{"compound": "Bi2Se", "space_group": "P-3m1", "method": "rev-vdW-DF2", "density [g/cm³]": 8.81, "energy relative to competing phases [meV/atom]": 50, "electronic density of states at the Fermi level N(E_F) [per eV per atom]": 0.53}
{"compound": "Ti36Ni", "space_group": "P-3m1", "system": "no spin", "method": "r2SCAN", "density [g/cm³]": 4.64, "E_coh per atom [eV/atom]": 4.63, "electronic density of states at the Fermi level N(E_F) [per eV per atom]": 1.128}
{"compound": "C14 Fe2Hf", "space_group": "P63/mmc", "method": "r2SCAN", "density [g/cm³]": 11.06, "energy relative to competing phases [meV/atom]": 12, "E_coh per atom [eV/atom]": 5.47, "electronic density of states at the Fermi level N(E_F) [per eV per atom]": 0.52}
{"compound": "Ca2Ge3O8", "space_group": "C2/m", "method": "PBEsol", "density [g/cm³]": 4.67, "energy relative to competing phases [meV/atom]": 1}
{"compound": "beta-NaVO3", "space_group": "Pnma", "method": "r²SCAN+rVV10", "density [g/cm³]": 3.06, "energy relative to competing phases [meV/atom]": 8, "E_coh per atom [eV/atom]": 5.43, "measured": "density 2.877 g/cm³ (β, metamunirite, synthetic, specific gravity)"}
{"compound": "AgAuCl4", "space_group": "C2/c", "method": "r²SCAN+D4", "density [g/cm³]": 5.04, "energy relative to competing phases [meV/atom]": -45}
{"compound": "C3Cr2Nb2", "space_group": "C2/m", "method": "r2SCAN", "density [g/cm³]": 6.95, "energy relative to competing phases [meV/atom]": -6, "E_coh per atom [eV/atom]": 6.47, "electronic density of states at the Fermi level N(E_F) [per eV per atom]": 0.30}
{"compound": "Br3InSn", "space_group": "R3c", "method": "r2SCAN", "density [g/cm³]": 4.18, "energy relative to competing phases [meV/atom]": 35, "E_coh per atom [eV/atom]": 2.71}
{"compound": "CeAsO", "space_group": "I4/mmm", "method": "r2SCAN", "density [g/cm³]": 6.48, "energy relative to competing phases [meV/atom]": -13, "E_coh per atom [eV/atom]": 5.72, "electronic density of states at the Fermi level N(E_F) [per eV per atom]": 0.95}
{"compound": "V3Cr3C", "space_group": "Fd-3m", "method": "r2SCAN", "density [g/cm³]": 6.65, "energy relative to competing phases [meV/atom]": 154, "E_coh per atom [eV/atom]": 4.68, "electronic density of states at the Fermi level N(E_F) [per eV per atom]": 0.24}
{"compound": "InMn3Pt12", "space_group": "Im-3m", "method": "r2SCAN", "density [g/cm³]": 17.81, "energy relative to competing phases [meV/atom]": 7, "E_coh per atom [eV/atom]": 5.50, "electronic density of states at the Fermi level N(E_F) [per eV per atom]": 0.76}
{"compound": "IrVZr", "space_group": "Amm2", "method": "r2SCAN", "density [g/cm³]": 11.18, "energy relative to competing phases [meV/atom]": 77, "E_coh per atom [eV/atom]": 6.50, "electronic density of states at the Fermi level N(E_F) [per eV per atom]": 0.59}
{"compound": "CoSb4SnTi10", "space_group": "I422", "method": "r2SCAN", "density [g/cm³]": 6.63, "energy relative to competing phases [meV/atom]": 12, "E_coh per atom [eV/atom]": 4.57, "electronic density of states at the Fermi level N(E_F) [per eV per atom]": 0.73}
{"compound": "AlTeY2", "space_group": "Cmcm", "method": "r²SCAN+rVV10", "density [g/cm³]": 5.11, "energy relative to competing phases [meV/atom]": -18, "E_coh per atom [eV/atom]": 4.81, "electronic density of states at the Fermi level N(E_F) [per eV per atom]": 0.60}
{"compound": "ordered Ga0.875Al0.125As", "space_group": "F-43m", "method": "r2SCAN", "density [g/cm³]": 5.08, "energy relative to competing phases [meV/atom]": 1, "E_coh per atom [eV/atom]": 3.38}
{"compound": "Ge", "method": "r²SCAN+rVV10", "density [g/cm³]": 5.34, "energy relative to competing phases [meV/atom]": -1, "E_coh per atom [eV/atom]": 4.06, "measured": "density 5.32 g/cm³ (α), cohesive energy 4.07 eV per atom (sublimation energy)"}
{"compound": "ordered YTe0.2Se0.8", "space_group": "R-3m", "method": "r²SCAN+rVV10", "density [g/cm³]": 5.98, "energy relative to competing phases [meV/atom]": 29, "E_coh per atom [eV/atom]": 5.44, "electronic density of states at the Fermi level N(E_F) [per eV per atom]": 0.54}
{"compound": "KLaP2S6", "space_group": "P21/c", "method": "r²SCAN+rVV10", "density [g/cm³]": 2.99, "energy relative to competing phases [meV/atom]": -33, "E_coh per atom [eV/atom]": 4.28}
{"compound": "Ca2PdAg", "space_group": "P4/mmm", "method": "r2SCAN", "density [g/cm³]": 5.25, "energy relative to competing phases [meV/atom]": 24, "E_coh per atom [eV/atom]": 3.27, "electronic density of states at the Fermi level N(E_F) [per eV per atom]": 0.41}
{"compound": "ordered In0.875Al0.125Sb", "space_group": "F-43m", "method": "r2SCAN", "density [g/cm³]": 5.44, "energy relative to competing phases [meV/atom]": 8, "E_coh per atom [eV/atom]": 2.79}
{"compound": "Pt8Y", "space_group": "I4/mmm", "method": "r2SCAN", "density [g/cm³]": 18.86, "E_coh per atom [eV/atom]": 5.95, "electronic density of states at the Fermi level N(E_F) [per eV per atom]": 1.07}
{"compound": "SrMg2N2", "space_group": "P-3m1", "method": "r2SCAN", "density [g/cm³]": 3.80, "energy relative to competing phases [meV/atom]": -30, "E_coh per atom [eV/atom]": 3.83}
{"compound": "hexagonal antiperovskite Ba3BiN", "method": "r²SCAN+rVV10", "density [g/cm³]": 6.30, "energy relative to competing phases [meV/atom]": -150, "E_coh per atom [eV/atom]": 3.89}
{"compound": "AuK2Zn", "space_group": "R3m", "method": "r²SCAN+rVV10", "density [g/cm³]": 3.73, "energy relative to competing phases [meV/atom]": 35, "E_coh per atom [eV/atom]": 1.98, "electronic density of states at the Fermi level N(E_F) [per eV per atom]": 0.47}
{"compound": "DyNi2As2", "space_group": "I4/mmm", "method": "PBEsol", "density [g/cm³]": 9.23, "electronic density of states at the Fermi level N(E_F) [per eV per atom]": 0.34}
{"compound": "Y3BiRu4O14", "space_group": "R-3m", "method": "r2SCAN", "density [g/cm³]": 6.91, "energy relative to competing phases [meV/atom]": 4, "E_coh per atom [eV/atom]": 5.77}
{"compound": "CoGdSi", "space_group": "P4/nmm", "method": "r2SCAN", "density [g/cm³]": 7.71, "energy relative to competing phases [meV/atom]": -36, "E_coh per atom [eV/atom]": 5.14, "electronic density of states at the Fermi level N(E_F) [per eV per atom]": 0.53}
{"compound": "InGa3As4", "space_group": "P-43m", "method": "r²SCAN+rVV10", "density [g/cm³]": 5.42, "energy relative to competing phases [meV/atom]": 20, "E_coh per atom [eV/atom]": 3.39}
{"compound": "Bi2NiO6", "space_group": "P42/mnm", "method": "r²SCAN+rVV10", "density [g/cm³]": 8.51, "energy relative to competing phases [meV/atom]": 57, "E_coh per atom [eV/atom]": 4.05}
{"compound": "RhSnS", "space_group": "P21/c", "method": "r²SCAN+rVV10", "density [g/cm³]": 7.58, "energy relative to competing phases [meV/atom]": -14, "E_coh per atom [eV/atom]": 4.76}
{"compound": "Sc4RhIn3", "space_group": "P4/mmm", "method": "r2SCAN", "density [g/cm³]": 6.22, "energy relative to competing phases [meV/atom]": 17, "E_coh per atom [eV/atom]": 4.27, "electronic density of states at the Fermi level N(E_F) [per eV per atom]": 0.55}
{"compound": "BaNi2(AsO4)2", "space_group": "R-3", "method": "r²SCAN+U", "density [g/cm³]": 5.26, "energy relative to competing phases [meV/atom]": -30}